DFT results

CoCp2 adsorbed on bare Pt(111), molecularly adsorbed at 0.94 per nm²
functional: rev-vdW-DF2
remark: partly dissociated, with a bond stretched by over 18%
shortest bond length between an Co atom of the adsorbate and an Pt atom of the surface: 2.44 Å